{"formula": "IrRh3Ge4", "sg": "Pm, monoclinic", "case": "neutral C_i, 32-atom supercell, referenced to the pure elements", "xc": "DFT-PBEsol", "formation energy [eV]": 2.07}
{"formula": "MgTe", "sg": "R-3m", "case": "neutral He interstitial, 28-atom cell", "xc": "HSE06+D3(BJ)", "computed widest gap near the Fermi level [eV]": 2.896, "computed gap between filled and empty levels [eV]": 2.896, "expt.": "undoped MgTe (zincblende, F-43m): band gap 3.4 eV (direct, low temperature)"}
{"formula": "NiCoFe10", "sg": "P-1, triclinic", "xc": "DFT (r2SCAN)", "computed band gap [eV]": 0.00}
{"formula": "ordered Ge1.5Si2.5C3", "sg": "Cm, monoclinic", "xc": "hybrid DFT (HSE06)", "density of states within about 0.4 eV of the Fermi level [states/eV per atom]": 0.097}